DFT results

| Crystal | Symmetry | Theory | Remark | Result |
|---|---|---|---|---|
| Fe3Rh | P4/mmm | r2SCAN | - | states at the Fermi level per eV per atom of its element (Fe 3d) 0.27; states at the Fermi level per eV per atom of its element (Rh 4d) 0.16 |
| Ga9Ni2Sr | P6/mmm, #191 | r2SCAN | - | plasma frequency 4.39 eV; rms Fermi velocity 6.16 ×10⁵ m/s; resistivity times mean free path 16.8 ×10⁻¹⁶ Ω m²; lowest plasma frequency 4.27 eV; highest plasma frequency 4.61 eV; resistivity times mean free path along best axis 15.5 ×10⁻¹⁶ Ω m² |
| Al2NiCr | P4/mmm, #123 | r2SCAN | - | states at the Fermi level 0.40 per eV per atom |
| Sc2O2S | P-3m1, #164 | r2SCAN | - | quadrupole coupling size (O) 1.18 MHz; highest NQR line (O) 0.354 MHz; field gradient Vzz (S) 2.28 ×10²¹ V/m²; field gradient's asymmetry (S) 0.00; quadrupole coupling size (S) 3.82 MHz; highest NQR line (S) 1.91 MHz |
| Ba2AlTiTe5 | Cmc21 | r2SCAN+rVV10 | - | mean electron effective mass 14.00 m_e |
| ULi4K2O6 | P-3m1, #164 | r2SCAN | - | field gradient Vzz (K) -0.47 ×10²¹ V/m²; field gradient's asymmetry (K) 0.00; quadrupole coupling size (K) 0.685 MHz; highest NQR line (K) 0.343 MHz; field gradient Vzz (U) 29.2 ×10²¹ V/m²; field gradient's asymmetry (U) 0.00 |
| AcCeTl2S4 | P2/m, #10 | HSE06 | - | calculated band gap 2.60 eV |
| Bi3Ba10Sb3 | P-62m, #189 | r2SCAN+rVV10 | - | bulk over shear modulus 1.83; longitudinal sound speed 2.90 km/s; transverse sound speed 1.63 km/s; mean sound speed 1.82 km/s; Debye temperature 154 K; minimum lattice thermal conductivity 0.28 W/(m K) |
| Li3Ca2MoO6 | C2/m | r2SCAN+U | - | hole mass (at 3° from [101]) 23 m_e; hole mass (along b) 47 m_e |
| In5CuS8 | P-42m, #111 | r2SCAN | - | volume 24.9 Å³/atom |
| Ni2AgTe3 | P-3m1, #164 | r2SCAN | - | states at the Fermi level 0.22 per eV per atom |
| Co4TaMg | F-43m, #216 | r2SCAN | - | absorption of a small sphere in water (400 to 700 nm) 12 μm²/μm³; absorption of a small sphere in water (700 to 1350 nm) 4.0 μm²/μm³ |
| SnPdTi2 | P4/mmm, #123 | r2SCAN | - | mean Bader charge (Ti) 1.07 e; mean Bader charge (Pd) -1.43 e; mean Bader charge (Sn) -0.72 e |
| TaNbVRu | P4mm | r2SCAN | - | plasma frequency 5.08 eV; rms Fermi velocity 5.82 ×10⁵ m/s; resistivity times mean free path 11.6 ×10⁻¹⁶ Ω m²; lowest plasma frequency 4.32 eV; highest plasma frequency 5.43 eV; resistivity times mean free path along best axis 10.2 ×10⁻¹⁶ Ω m² |
| NiTa5 | C2/m, #12 | r2SCAN | - | calculated band gap 0.00 eV |
| RbLiLu2O4 | Cmcm | r2SCAN shifted to the HSE06 gap | - | refractive index at long wavelengths 1.87; electronic permittivity 3.48; refractive index at 589 nm 1.89; birefringence at long wavelengths 0.032; birefringence at 589 nm 0.035; Abbe number 47 |
| MnCoSb | Fm-3m | r2SCAN | - | site moments (Co) 0.88 μB |
| Fe2IrSi | F-43m | r2SCAN | - | log moment slope with log volume 0.80; hydrostatic bulk modulus 235 GPa |
| ReBa2F8 | C2/m, #12 | HSE06 | - | calculated band gap 4.03 eV |
| Zn2Ni2Ca | I4/mmm, #139 | r2SCAN | metallic, and in good metals electrons carry most of the heat | bulk over shear modulus 3.10; longitudinal sound speed 4.58 km/s; transverse sound speed 2.17 km/s; mean sound speed 2.45 km/s; Debye temperature 288 K; minimum lattice thermal conductivity 0.77 W/(m K) |
| MoHoC2 | Pnma, #62 | r2SCAN | - | mean interband ε2 from 800 to 2500 nm 25 |
| In4Bi2S9 | P-3c1, #165 | r2SCAN | - | electrons per atom (filled shells, Bi 6s) 2.0; band centre from the valence band top (filled shells, Bi 6s) -9.78 eV; electrons per atom (filled shells, Bi 6p) 2.1; electrons per atom (filled shells, In 5s) 0.9; band centre from the valence band top (filled shells, In 5s) -6.12 eV; electrons per atom (filled shells, In 5p) 1.5 |
| Ru4Ta3 | Pnma, #62 | r2SCAN | - | calculated band gap 0.00 eV |
| CaPd4CuGa2 | R-3m | r2SCAN | - | formation energy -0.58 eV/atom |